Simulation summary

Task: estimate the optPBE-vdW result for a neutral Pt-on-Mg antisite defect in intermetallic MgHfPt2Bi2 [Fdd2] (24-atom host supercell, chemical potentials taken from the elemental phases) (remark: doubtful: it includes the strain energy of another functional's geometry).
Answer: defect formation enthalpy ΔH_f 2.20 eV

Task: estimate the MACE-MPA-0 (machine-learned potential) result for a neutral missing Pd atom in intermetallic ZrRhPdAu [Pmmm] (32-atom host supercell, chemical potentials taken from the elemental phases).
Answer: defect formation enthalpy ΔH_f 1.90 eV

Task: estimate the DFT (r2SCAN) result for a neutral missing C atom (site 4 of 6) in C6GeSi6Sn [Cm] (28-atom host supercell, chemical potentials taken from the elemental phases).
Answer: defect formation enthalpy ΔH_f 4.19 eV

Q: What does hybrid DFT (HSE06) give for a neutral missing Ir atom (next to 5 Ir and 7 Rh) in intermetallic Ir2Rh3 [P-1] (30-atom host supercell, Rh-rich regime) (remark: doubtful: it includes the strain energy of another functional's geometry)?
A: The defect formation enthalpy ΔH_f is 2.00 eV.